{"compound": "Mg2ZnO3", "space_group": "P3m1", "system": "+1.6% biaxial strain in the (0001) plane", "method": "DFT (LDA)", "volume [A^3/atom]": 11.5}